Simulation summary

[AFQMC on cohesion (against r²SCAN)] Al2GeS (No. 122): AFQMC correction to E_coh = 0.07 eV/atom